Interstitial H in wurtzite GaN (space group P63mc) (in its lowest form at each charge) was studied in hybrid DFT (HSE06) (remark: not checked against measurements), where its (+/-) thermodynamic transition level above the valence band edge equals 2.83 eV, its ∂(ε(+1/-1) − E_VBM)/∂P equals -10 meV/GPa and its pressure coefficient of the (+1/-1) transition level relative to the conduction band, as depth below the CBM equals 48 meV/GPa.
A Zr atom (bonded to 7 O at 2.04 to 2.38 Å; 5.4 Å into the orthorhombic Hf0.5Zr0.5O2 from the electrode's outer plane that the polarization points towards) in a stack of TiN(111)–orthorhombic Hf0.5Zr0.5O2–TiN(111) sandwich structure with its oxygen content raised by 5.6 atoms/nm² was studied in DFT (r2SCAN) (remark: one small model of the interface; the oxide has a head-to-head domain wall), where its net atomic charge of Zr from Bader analysis of the ground state equals 2.47 e.
An inhibitor layer of acetylacetone (enol) (bound by Hacac + H* → C5H7O2* + H2) on Si(100)-(2×1) with H-Si-Si-H surface dimers (one H per dimer atom) (1.18 nm² of surface per supercell) was studied in optB88-vdW//r2SCAN+rVV10 (remark: r2SCAN+rVV10 missed its lab check on layers' densities and losses; this layer may not form), where its reaction energy per newly adsorbed molecule as the surface density rises from 0 to 0.8 molecules/nm² equals -0.58 eV, its reaction energy per newly adsorbed molecule as the surface density rises from 0.8 to 1.7 molecules/nm² equals -0.61 eV, its reaction energy per newly adsorbed molecule as the surface density rises from 1.7 to 2.5 molecules/nm² equals -0.57 eV, its reaction energy per newly adsorbed molecule as the surface density rises from 2.5 to 3.4 molecules/nm² equals -0.44 eV and its reaction energy per newly adsorbed molecule as the surface density rises from 3.4 to 4.2 molecules/nm² equals 0.45 eV.
An interstitial carbon atom in tetragonal titanium trialuminide (space group I4/mmm) (D0_22 structure) was studied in DFT-PBEsol (remark: not checked against measurements), where its formation energy relative to the most stable C site in the extreme Al-rich limit, where a native defect has zero formation energy equals 0.00 eV, its formation energy relative to the most stable C site in the extreme Ti-rich limit, where a native defect has zero formation energy equals 0.00 eV and its formation energy relative to the most stable C site, at the midpoint of the chemical potential range equals 0.00 eV.
Within optB88-vdW//r2SCAN+rVV10, an inhibitor layer of aniline (bound by aniline → aniline*) on bare Ir(111) (1.59 nm² cell) (remark: r2SCAN+rVV10 missed its lab check on layers' densities and losses; one more molecule would fit) is found to have a reaction energy per newly adsorbed molecule as the surface density rises from 0.6 to 1.3 molecules/nm² of -1.71 eV and a reaction energy per newly adsorbed molecule as the surface density rises from 1.3 to 1.9 molecules/nm² of -0.95 eV.
The reaction Si-N + HF → Si-F + H-N of one molecule with one Si-N bond in hydrogenated amorphous silicon carbonitride (a-SiCN:H, 39 at.% H, Si36N22C28H54 cell) (one representative 1.73 Å bond, attacked Si coordinated by 1 H and 3 N, leaving N by 3 Si at 100° and 131° to that bond) was studied in PBE0-D3(BJ) on r2SCAN+rVV10 geometries (remark: the glass is a bond-switching model; the attacked bond doesn't fully break), where its calculated Γ–Γ gap of the periodic cell in the product configuration equals 5.71 eV.
CH3CO(a) → CH3(a) + CO(a) on the molybdenum (110) surface was studied in harmonic transition-state theory on r2SCAN+rVV10//rev-vdW-DF2 (remark: the same calculation in rev-vdW-DF2 missed its lab check on barriers), where its 200 °C forward rate constant, log10(k/s⁻¹) equals -1.1, its 300 °C forward rate constant, log10(k/s⁻¹) equals 1.5, its 400 °C forward rate constant, log10(k/s⁻¹) equals 3.3 and its log10 of the reverse rate constant in s⁻¹ at 300 °C, per site at unit coverages equals -0.6.
Within PBEsol ΔSCF on r2SCAN+rVV10 geometries, a surface In atom (bonded to 3 O, and to Ru of the adsorbate; 0.7 Å below the adsorbate-free surface's top heavy atom) beside intact adsorbed RuCp2 on bare amorphous InGaZnO4 substrate (adsorbed at a surface density of 0.86 × 10¹⁴ per cm²) (remark: its lab check passed, but had no case like this; one small patch, and a learned potential made the glass; its calibration, in a metal, may not carry over; a bond of the surface opens) is found to have an In 3d5/2 core-electron binding energy (CEBE) from the adsorbate-free substrate's vacuum level on a scale anchored to one measured line of 449.89 eV.